DFT-r2SCAN gives the neutral C vacancy (VC) in AgNCO (R3̄, no. 148) (24-atom host supercell, chemical potentials taken from the elemental phases) an E_f of 0.48 eV.
DFT-HSE06 predicts that the neutral Ba vacancy (VBa) (site 1 of 2) in ZnAu₂PtBa₆ (R3, no. 146) (30-atom host supercell, chemical potentials taken from the elemental phases) (remark: doubtful: it includes the strain energy of another functional's geometry) has an E_f of 1.23 eV.
DFT-HSE06 predicts that the neutral O vacancy (VO) (next to 2 Nb and 1 Zr) in NbZrNO₃ (P2₁, no. 4) (24-atom host supercell, chemical potentials taken from the elemental phases) has an E_f of 5.60 eV.
PET-OMat-S (machine-learned potential) gives the neutral Ag vacancy (VAg) (next to 9 Ag and 5 Ti) in Ag₄Ti₃ (I4/mmm, no. 139) (Ag-rich environment, 35 atoms per supercell) an E_f of 1.10 eV.
DFT-r2SCAN gives a neutral interstitial Li atom (Liᵢ) in Zn₂HgBeTe₄ (I4̄, no. 82) (32-atom host supercell, chemical potentials taken from the elemental phases) an E_f of 0.25 eV.
DFT-PBEsol gives the neutral Nd vacancy (VNd) in IrNdSi₃ (I4mm, no. 107) (25-atom host supercell, chemical potentials taken from the elemental phases) an E_f of 4.66 eV.
SOGGA predicts that a neutral native Ge interstitial (Geᵢ) in ordered Sn₀.₅Ge₀.₁Si₀.₄ (Cm, no. 8) (30-atom host supercell, chemical potentials taken from the elemental phases) has an E_f of 2.37 eV.
r2SCAN+rVV10 gives a neutral Tl interstitial in CsTlBr2 (R-3m) (28-atom cell, from the pure elements) (remark: doubtful: it includes the strain energy of another functional's geometry) an E_f of 1.40 eV.
r2SCAN+D3(BJ) predicts that a neutral O interstitial in SrSnO3 (C2221) (40-atom cell, from the pure elements) has an E_f of 0.17 eV.
DFT-HSE06 gives the neutral Cd vacancy (VCd) (site 3 of 3) in ordered Cd₀.₃₇₅Hg₀.₅Zn₀.₁₂₅Te (Pm, no. 6) (32-atom host supercell, chemical potentials taken from the elemental phases) (remark: doubtful: it includes the strain energy of another functional's geometry) an E_f of 2.99 eV.
optB88-vdW gives the neutral Sn vacancy (VSn) in RaB₂SnO₆ (R3̄, no. 148) (40-atom host supercell, chemical potentials taken from the elemental phases) (remark: doubtful: it includes the strain energy of another functional's geometry) an E_f of 11.56 eV.
DFT-PBEsol gives a neutral native Sb interstitial (Sbᵢ) in AuPd₄La₂Sb₃ (P4̄m2, no. 115) (30-atom host supercell, chemical potentials taken from the elemental phases) an E_f of 1.45 eV.
DFT-PBEsol gives the neutral Ga vacancy (VGa) (5-fold site) in Ga₂Sc₅YN₈ (Cm, no. 8) (48-atom host supercell, chemical potentials taken from the elemental phases) an E_f of 5.03 eV.
DFT (LDA) gives a neutral Ti vacancy (3-fold site) in Ti4SnN2O (P-6m2) (32-atom cell, from the pure elements) (remark: doubtful: it includes the strain energy of another functional's geometry) an E_f of 2.60 eV.
PET-OMAD-S (machine-learned potential) predicts that a neutral Pt-on-Si antisite (site 2 of 3) in La2Pt3InSi4 (P-4m2) (30-atom cell, from the pure elements) has an E_f of 1.20 eV.
r2SCAN-L predicts that the neutral Te vacancy (VTe) (site 8 of 10) in Nb₃Te₅ (P1, no. 1) (Te-rich environment, 32 atoms per supercell) (remark: doubtful: it includes the strain energy of another functional's geometry) has an E_f of 3.45 eV.
DFT-PBEsol predicts that the neutral Al vacancy (VAl) (8-fold site) in Al₃Fe₂Ca (Cmcm, no. 63) (24-atom host supercell, chemical potentials taken from the elemental phases) has an E_f of 2.70 eV.
DFT-PBEsol gives the neutral Sc vacancy (VSc) (site 4 of 4) in ordered Sc₀.₆₂₅In₀.₂₅Al₀.₁₂₅N (C222, no. 21) (48-atom host supercell, chemical potentials taken from the elemental phases) an E_f of 9.06 eV.
DFT-HSE06 predicts that the neutral Al vacancy (VAl) in AlNi₆Te₂ (Cm, no. 8) (36-atom host supercell, chemical potentials taken from the elemental phases) (remark: doubtful: it includes the strain energy of another functional's geometry) has an E_f of 4.46 eV.
DFT-PBEsol predicts that a neutral native Ga interstitial (Gaᵢ) in GaZn₂AuSr (I4mm, no. 107) (25-atom host supercell, chemical potentials taken from the elemental phases) has an E_f of 1.25 eV.
DFT-r2SCAN gives a neutral Bi-on-Pd antisite defect (BiPd) in BiPd₂La₂ (P4/mbm, no. 127) (30-atom host supercell, chemical potentials taken from the elemental phases) an E_f of 0.55 eV.
HSE06+D3(BJ) predicts that a neutral Zr-on-Sn antisite defect (ZrSn) (site 3 of 4) in Sn₄ZrS₄Se₆ (P3m1, no. 156) (45-atom host supercell, chemical potentials taken from the elemental phases) (remark: doubtful: it includes the strain energy of another functional's geometry) has an E_f of -2.62 eV.
DFT-r2SCAN predicts that a neutral Rh-on-In antisite defect (RhIn) (site 3 of 3) in In₈RhCa₂ (P4/mmm, no. 123) (33-atom host supercell, chemical potentials taken from the elemental phases) has an E_f of 0.73 eV.
r2SCAN+SOC predicts that the neutral B vacancy (VB) in MoTiB₄ (P6/mmm, no. 191) (24-atom host supercell, chemical potentials taken from the elemental phases) has an E_f of 0.65 eV.